DFT results

Compound; Space group; Case; Method; Remark; Result
ScPtPd2; P4/mmm; P = 10 GPa; mBEEF; -; "DOS within ~0.2 eV of E_F 0.689 states/eV per atom; average electron speed at the Fermi level 3.889 10⁵ m/s"
CsNaHgF6; P312; -; HSE06; -; DOS within ~0.2 eV of E_F 1.177 states/eV per atom
La2LiZnSi2; P-6m2; in the unit cell of La2CuZnSi2; AM05; -; DOS within ~0.2 eV of E_F 0.762 states/eV per atom
Zr2PdSb3; P-4m2; -1.5% biaxial strain parallel to (001); SCAN; -; "DOS within ~0.2 eV of E_F 0.481 states/eV per atom; energy relative to the unstrained structure 5.413 meV/atom; average in-plane stress (tensile positive) -2.719 GPa"
HfAuCuIn; F-43m; -; HISS; -; "DOS within ~0.2 eV of E_F 0.271 states/eV per atom; average electron speed at the Fermi level 8.817 10⁵ m/s"
InGaNAs; Pm; -; MS0; -; DOS within ~0.2 eV of E_F 0.150 states/eV per atom
BaTaO3; Pm-3m; on the lattice of BaScO3; HSE03+SOC; -; DOS within ~0.2 eV of E_F 0.223 states/eV per atom
Ta2WTi; Fm-3m; in the unit cell of Ta2WRu; PBEsol; -; "DOS within ~0.2 eV of E_F 1.347 states/eV per atom; direction-averaged Drude plasma frequency 8.223 eV; orientation-averaged ρλ product 4.134 10⁻¹⁶ Ω m²"
Cs2LiCdF6; I4/mmm; -; LDA; doubtful: the average over energy may be far from the value at the Fermi level itself, and can even change the other way; DOS within ~0.2 eV of E_F 0.835 states/eV per atom
VGe; P213; -; HSE06; -; DOS within ~0.2 eV of E_F 0.339 states/eV per atom
MgRhCuGa; F-43m; -; HSE06; -; "DOS within ~0.2 eV of E_F 0.354 states/eV per atom; average electron speed at the Fermi level 9.131 10⁵ m/s; shear modulus (VRH average) 35.19 GPa; isotropic Young's modulus in the Voigt–Reuss–Hill (VRH) scheme 96.80 GPa; second-order elastic constant C11 142.2 GPa; second-order elastic constant C12 122.8 GPa"
MoVB4; P6/mmm; -; rVV10; -; DOS within ~0.2 eV of E_F 0.447 states/eV per atom
MgZrRuRh; P4mm; -; TM; -; "DOS within ~0.2 eV of E_F 0.425 states/eV per atom; average electron speed at the Fermi level 5.367 10⁵ m/s"
ordered AgInSe1.5S0.5; Pm; uniaxially strained by +2% along [010]; optB86b-vdW; -; DOS within ~0.2 eV of E_F 0.055 states/eV per atom
Ni2Cd3; P-3m1; -; PBEsol; -; "DOS within ~0.2 eV of E_F 0.578 states/eV per atom; shear modulus (VRH average) 26.56 GPa; isotropic Young's modulus in the Voigt–Reuss–Hill (VRH) scheme 73.32 GPa; second-order elastic constant C11 137.8 GPa; second-order elastic constant C12 98.53 GPa; second-order elastic constant C13 65.07 GPa"
ZrZnCu; P-6m2; on the lattice of ZrAuCu; LDA; -; "DOS within ~0.2 eV of E_F 0.566 states/eV per atom; average electron speed at the Fermi level 4.141 10⁵ m/s"